First-principles data

ωB97M-V//r²SCAN+rVV10 predicts that Si(OEt)4 adsorbed on hydroxylated α-Al2O3(0001), with 15.3 bridging OH per nm² (intact molecule, surface coverage 0.73 nm^-2) (remark: not checked against measurements) has a ΔE_ads (negative means binding) of -1.19 eV.

PBEsol ΔSCF on HSE06 geometries predicts that an O atom (bonded to 1 Si at 1.58 Å and 1 Ga at 1.81 Å with an angle of 133°; 2.9 Å from the defect's centre; 3.2 Å into the amorphous SiO2 from the interface at the N face (000-1) of GaN) at interstitial H (charge -1; 4.0 Å into the amorphous SiO2 from the interface at the N face (000-1) of GaN) in a stack of SiO2 on the polar faces of GaN (remark: atoms' shifts narrowly missed their lab check; one small model of the interface; atoms move off their sites; not converged with the cell's size) has an EB − ⟨EB⟩ for O 1s (average taken inside the amorphous SiO2 without the defect) of -2.05 eV and an oxygen 1s chemical shift excluding final-state screening, referred to the average photoemission line inside the amorphous SiO2 film without the defect of -1.42 eV.

HISS predicts that one F atom replacing one O atom in amorphous Ga-Zn oxide (Ga:Zn atomic ratio 1:5) (site: O, original bonds: Zn 1.96/2.00/2.02/2.03 Å, Fermi level: CBM, reference states: ½F2 and ½O2) (remark: a learned potential made the glass; not checked against measurements; one site in one model; the ion has left its site, so it's more like an interstitial near a neutral vacancy) has an energy of formation for charge state -1 of 0.49 eV.

CCSD(T)//ωB97X-D3(BJ) gives gaseous CH3CF=CH2 (name: 2-fluoropropene) a vertical ionisation energy (VIE) of 10.06 eV and an adiabatic ionization potential of 9.64 eV.

r²SCAN-D4//PBE0-D3(BJ) predicts that the gas-phase reaction Ga(NHMe)3 → GaH(NHMe)2 + HN=CH2 (remark: not checked against measurements) has a Δ‡H at 298 K (one step) of 178.8 kJ mol⁻¹.

DFT-HSE06 gives the B_i defect in 4H-SiC in P63mc, no. 186 (remark: a lower state may be missing; this method missed its lab check) a most positive stable charge state of 3 e and a minimum stable charge q_min of -1 e.

PBEsol ΔSCF on r²SCAN geometries gives a Zr atom (bonded to 6 O at 1.95 to 2.18 Å; 3.1 Å into the monoclinic ZrO2(010) from the electrode's outer plane) in a stack of TiN(001)/m-ZrO2(010)/TiN(001) (+5.5 O/nm²) (remark: atoms' shifts narrowly missed their lab check; one small model of the interface; the oxide's binding energies are probably too high) a Fermi-referenced Zr 3d binding energy of the solid minus the vacuum-referenced value for ZrF4 gas of -9.33 eV.

a mean-field microkinetic model on optB88-vdW//rev-vdW-DF2 (worse than guessing on published processes) predicts that thermal ALD of NiSi on Ni/Si-terminated NiSi(111) from Ni(tmeda)Cl2, then Si2H6 (doses: 10 Pa for 2 s then 100 Pa for 10 s, with 5 s purges, tmeda: tetramethylethylenediamine) (remark: this model missed its lab check; growth from the precursor alone may be false; the model has no sink for the precursor's carbon, so any that stays limits growth; some by-products' volatility is assumed; self-limited growth, off the film's composition; the amount may depend on the film's assumed reach) has a net Ni atom uptake per ALD cycle at 200 °C of 8.6 atoms/nm², a net Si atom uptake per ALD cycle at 200 °C of 17 atoms/nm², a net Ni atom uptake per ALD cycle at 300 °C of 19 atoms/nm², a net Si atom uptake per ALD cycle at 300 °C of 38 atoms/nm², a net Ni atom uptake per ALD cycle at 400 °C of 21 atoms/nm² and a net Si atom uptake per ALD cycle at 400 °C of 42 atoms/nm².

DFT-r2SCAN gives a Ge dangling bond backed by two O and one Ge near the GeO2/Ge(001) interface (model 2) (1.1 Å into the amorphous GeO2 from interface 1, total charge 0, reaction: Ge• + HF → Ge-F + H) (remark: one path at one site in one model; an end point may not be fully relaxed; not checked against measurements) an energy change from the isolated neutral dangling bond and gaseous HF to the final state of 0.80 eV and a reaction energy at infinite separation of reactants and products of 0.89 eV.

r²SCAN on r²SCAN+rVV10 geometries gives a surface Ti atom (bonded to H and 5 N; 0.1 Å below the adsorbate-free surface's top heavy atom; one of 2 alike) beside intact adsorbed Si2H6 on bare TiN(100) (coverage 0.86 per nm²) a net Bader charge of the titanium atom in the ground state of 1.83 e and an atoms-in-molecules (AIM) charge on Ti with the core vacancy present and its charge counted of 1.45 e.

rev-vdW-DF2//r²SCAN+rVV10 predicts that the reaction SiMe3* → SiMe2* + Me* (further dissociation; following SiMe3(NMe2) → SiMe3* + NMe2*; the grafted Si is bonded to three Ru of the surface) on uncovered Ru(0001) surface (surface cell area 1.01 nm²) (remark: not checked against measurements) has a reaction energy, E(products) − E(reactants) of -0.20 eV and an E_rxn to the product, at the best site located of -0.26 eV.

RPBE at r²SCAN's lattice predicts that O on N's site next to interstitial O in β-Si3N4 in P63/m (charge 0, Cs symmetry) has a mean O–Si distance over 2 neighbors of the defect O with the longer nearest-Si distance of 1.656 Å and a d_min(O–Si) at the defect of 1.637 Å.

RPBE+D4 gives the coincidence interface of B20 CoSi(001) with two sheets of graphene (4:15 interface supercell, layers twisted by 15°, graphene lattice strained 0.8% and -3%) (remark: not checked against measurements; an idealized interface; the interface was relaxed in a higher electronic state; its electronic or magnetic state is unsure) a work of separation for cleavage within the CoSi, with its interfacial layer left attached of 5.18 J/m².

r²SCAN+rVV10 gives a C atom (in C3H3N2; bonded to 2 N, and to 2 Mo of the surface) of reacted imidazole (split into C3H3N2 (on Mo) and H (on Mo)) on O-covered Mo(110) (0.50 ML, threefold sites, 2×1) (areal coverage of 0.89 per square nanometer) (remark: other products may be lower) a shortest C–N bond length of 1.35 Å, a distance from C to its farthest bonded N neighbor of 1.36 Å, a d_min(C_ads–Mo_surf) of 2.13 Å, a length of the longest bond from carbon to surface molybdenum of 2.51 Å and a height above the topmost non-hydrogen atom of the adsorbate-free surface of 0.7 Å.

B2GP-PLYP-D3(BJ)//ωB97X-D3(BJ) predicts that the gas-phase dissociative ionization e⁻ + CH3CHFCH3 → iPr⁺ + F + 2 e⁻ (parent molecule: 2-fluoropropane) (remark: this method's mean absolute error is over its lab check's limit) has a 0 K thermochemical threshold energy of 12.14 eV.

HSE06 ΔSCF on r²SCAN geometries gives an O atom (neighbours Zn at 2.14 Å (which has 4 O), In at 2.28 Å (6 O), In at 2.30 Å (6 O), In at 2.33 Å (6 O), In at 2.42 Å (6 O)) in a-InGaZnO4 (cooling rate 3 K/ps) (melt-quench model no. 4, without defects) (remark: not checked against measurements; a learned potential made the glass) an O 1s core-level shift (CLS) from the mean O binding energy in the pristine film of -0.35 eV.